Task: estimate the r2SCAN result for Sc2NiAu in P4/mmm.
Answer: electric field gradient (EFG) Vzz at gold nuclei -7.94 ×10²¹ V/m², Au quadrupolar asymmetry parameter ηQ 0.00, Au NQCC (absolute value) 105 MHz and highest-frequency Au NQR line 52.5 MHz

Q: What does r2SCAN give for BaRhPtGe2 in I-4m2?
A: The electric field gradient (EFG) Vzz at platinum nuclei is 9.78 ×10²¹ V/m² and the Pt quadrupolar asymmetry parameter ηQ is 0.00.

Task: estimate the r²SCAN+rVV10 result for C₁₃H₉AuCl₃N in P1̄.
Answer: electric field gradient (EFG) Vzz at gold nuclei 12.3 ×10²¹ V/m² and Au quadrupolar asymmetry parameter ηQ 0.60

Task: estimate the r2SCAN result for Ir5PtAl6 in Cmmm.
Answer: electric field gradient (EFG) Vzz at platinum nuclei 10.7 ×10²¹ V/m² and Pt quadrupolar asymmetry parameter ηQ 0.05

Q: What does r2SCAN give for Sc4Pt2AuZn in R-3m?
A: The electric field gradient (EFG) Vzz at platinum nuclei is 2.52 ×10²¹ V/m², the Pt quadrupolar asymmetry parameter ηQ is 0.00, the electric field gradient (EFG) Vzz at gold nuclei is 1.41 ×10²¹ V/m², the Au quadrupolar asymmetry parameter ηQ is 0.00, the Au NQCC (absolute value) is 18.7 MHz and the highest-frequency Au NQR line is 9.36 MHz.

Q: What does r2SCAN give for Cd₂O₈OsU in Cmmm?
A: The electric field gradient (EFG) Vzz at osmium nuclei is 6.74 ×10²¹ V/m², the Os quadrupolar asymmetry parameter ηQ is 0.51, the Os NQCC (absolute value) is 140 MHz and the highest-frequency Os NQR line is 73.1 MHz.

Task: estimate the r2SCAN result for NbPdPtRu in Pmmm.
Answer: electric field gradient (EFG) Vzz at platinum nuclei 7.25 ×10²¹ V/m² and Pt quadrupolar asymmetry parameter ηQ 0.41

Task: estimate the r2SCAN result for FePdPtZn in I4̄m2.
Answer: electric field gradient (EFG) Vzz at platinum nuclei 6.72 ×10²¹ V/m² and Pt quadrupolar asymmetry parameter ηQ 0.00

Q: What does r2SCAN give for AgPtZn₆ in P6̄m2?
A: The electric field gradient (EFG) Vzz at platinum nuclei is -2.31 ×10²¹ V/m² and the Pt quadrupolar asymmetry parameter ηQ is 0.00.

Q: What does r²SCAN+rVV10 give for Au₂Cl₃IK₆ in C2/m?
A: The electric field gradient (EFG) Vzz at gold nuclei is 4.14 ×10²¹ V/m², the Au quadrupolar asymmetry parameter ηQ is 0.23, the Au NQCC (absolute value) is 54.8 MHz and the highest-frequency Au NQR line is 27.6 MHz.

Q: What does r2SCAN give for AuCaIn₂Pt in P4/nmm?
A: The electric field gradient (EFG) Vzz at gold nuclei is 1.87 ×10²¹ V/m², the Au quadrupolar asymmetry parameter ηQ is 0.00, the Au NQCC (absolute value) is 24.7 MHz and the highest-frequency Au NQR line is 12.4 MHz.

Task: estimate the r2SCAN result for In₆PtSr₂ in P3̄m1.
Answer: electric field gradient (EFG) Vzz at platinum nuclei -2.85 ×10²¹ V/m² and Pt quadrupolar asymmetry parameter ηQ 0.00

Task: estimate the r2SCAN result for Au₂MgSnSr in I4̄m2.
Answer: electric field gradient (EFG) Vzz at gold nuclei 22.4 ×10²¹ V/m², Au quadrupolar asymmetry parameter ηQ 0.25, Au NQCC (absolute value) 297 MHz and highest-frequency Au NQR line 150 MHz

Q: What does r²SCAN+rVV10 give for GeIrS₄ in C2/m?
A: The electric field gradient (EFG) Vzz at iridium nuclei is -11.1 ×10²¹ V/m² and the Ir quadrupolar asymmetry parameter ηQ is 0.67.

Q: What does r2SCAN give for Au₄La in I4/mmm?
A: The electric field gradient (EFG) Vzz at gold nuclei is -14.8 ×10²¹ V/m² and the Au quadrupolar asymmetry parameter ηQ is 0.94.

Task: estimate the r²SCAN+rVV10 result for Cl₆HgMgTl₂ in P2₁/c.
Answer: electric field gradient (EFG) Vzz at mercury nuclei 5.48 ×10²¹ V/m², Hg quadrupolar asymmetry parameter ηQ 0.58, Hg NQCC (absolute value) 51.3 MHz and highest-frequency Hg NQR line 27.0 MHz

Task: estimate the r2SCAN result for ScIr2Si in Cmcm.
Answer: electric field gradient (EFG) Vzz at iridium nuclei 13.9 ×10²¹ V/m² and Ir quadrupolar asymmetry parameter ηQ 0.70

Task: estimate the r2SCAN result for Ga₂IrSc₃ in P4/mmm.
Answer: electric field gradient (EFG) Vzz at iridium nuclei -5.08 ×10²¹ V/m², Ir quadrupolar asymmetry parameter ηQ 0.00, Ir NQCC (absolute value) 100 MHz and highest-frequency Ir NQR line 50.1 MHz

Task: estimate the r2SCAN result for Ga₅La₄Pt₂ in P2/m.
Answer: electric field gradient (EFG) Vzz at platinum nuclei 38.3 ×10²¹ V/m² and Pt quadrupolar asymmetry parameter ηQ 0.37

Q: What does r2SCAN give for AuBaNiP in P4/nmm?
A: The electric field gradient (EFG) Vzz at gold nuclei is 42.4 ×10²¹ V/m², the Au quadrupolar asymmetry parameter ηQ is 0.00, the Au NQCC (absolute value) is 561 MHz and the highest-frequency Au NQR line is 281 MHz.

Task: estimate the r2SCAN result for CrIr₂V in P4/mmm.
Answer: electric field gradient (EFG) Vzz at iridium nuclei 11.3 ×10²¹ V/m², Ir quadrupolar asymmetry parameter ηQ 0.12, Ir NQCC (absolute value) 223 MHz and highest-frequency Ir NQR line 112 MHz

Q: What does r2SCAN give for Ga₄IrNi₃Y₂ in P4̄m2?
A: The electric field gradient (EFG) Vzz at iridium nuclei is 6.43 ×10²¹ V/m², the Ir quadrupolar asymmetry parameter ηQ is 0.00, the Ir NQCC (absolute value) is 127 MHz and the highest-frequency Ir NQR line is 63.4 MHz.

Task: estimate the r2SCAN result for AuIr₃La₂Si₄ in P4̄m2.
Answer: electric field gradient (EFG) Vzz at gold nuclei 8.53 ×10²¹ V/m² and Au quadrupolar asymmetry parameter ηQ 0.00

Task: estimate the r2SCAN result for CsCoOsP2 in I-4m2.
Answer: electric field gradient (EFG) Vzz at osmium nuclei 18.0 ×10²¹ V/m², Os quadrupolar asymmetry parameter ηQ 0.00, Os NQCC (absolute value) 374 MHz and highest-frequency Os NQR line 187 MHz